* Zr33PdAu11C30 (P31m): r²SCAN (remark: with spin-orbit coupling) formation energy with respect to competing phases 54 meV per atom
* WTa$_{27}$ZnSi$_{8}$N$_{40}$ (No. 160): r²SCAN formation energy with respect to competing phases 60 meV per atom